At the PBEsol level, AuGaTe$_2$ (I$\bar{4}$2d, tetragonal) shows a volume of 29 Å³ per atom.
According to HSE03, GeMn$_2$Pd (P4/mmm, tetragonal) (remark: without LO-TO splitting) has a highest zone-center phonon frequency of 228 cm⁻¹.
According to PET-OMAD-S (machine-learned potential), Co$_3$V$_2$ (Immm, orthorhombic) (under 12 GPa) has a volume of 11 Å³ per atom.
At the SevenNet-0 (machine-learned potential) level, Mg$_2$PtSn (P6$_3$/mmc, hexagonal) shows a volume of 20 Å³ per atom.
According to PBEsol, Au$_3$Sc$_4$ (R$\bar{3}$m, rhombohedral) has a density of states within about 0.2 eV of the Fermi level of 1.095 states/eV per atom, a shear modulus (Hill average) of 26.56 GPa, a Young's modulus (Hill average) of 72.74 GPa, an elastic constant C11 of 134.2 GPa, an elastic constant C12 of 87.33 GPa and an elastic constant C13 of 66.56 GPa.
According to MACE-MPA-0+D3(BJ) (machine-learned potential), BaCaSe2 (P63/mmc) has a lowest optical phonon at the zone centre (negative if imaginary) of 51.95 cm⁻¹.
According to PET-OMat-S (machine-learned potential), HfPdTe$_4$ (P$\bar{3}$m1, trigonal) has a bulk modulus of 23 GPa.
According to MACE-MPA-0 (machine-learned potential), Co$_5$MnPd$_2$ (I4/mmm, tetragonal) has a shear modulus (Hill average) of 84.76 GPa, a Young's modulus (Hill average) of 217.0 GPa, an elastic constant C11 of 289.6 GPa, an elastic constant C12 of 74.78 GPa, an elastic constant C13 of 129.0 GPa and an elastic constant C33 of 235.7 GPa.
At the r2SCAN level, Cu$_2$La$_4$LiSi$_4$Zn (Imm2, orthorhombic) shows a mean distance from Li to its 3 nearest neighbours of 2.505 Å.
According to WC, AgCuRb$_2$Se$_4$Zn$_2$ (C2/m, monoclinic) ([100] axis strained by -2.4%, remaining dimensions unchanged) has a calculated smallest direct gap of 1.630 eV.
At the PBEsol+DMFT level, VRhSb (F-43m) (at 2.5 GPa) shows a largest lasting moment of a d shell in the paramagnet of 1.191 μB, a largest instantaneous moment of a d shell of 2.213 μB and a mass enhancement of the quasiparticles of 2.103.
At the LDA level, Al$_2$Au$_2$SSe$_3$ (C2, monoclinic) (remark: doubtful) shows a hole mass (harmonic mean over directions) of 0.647 m_e.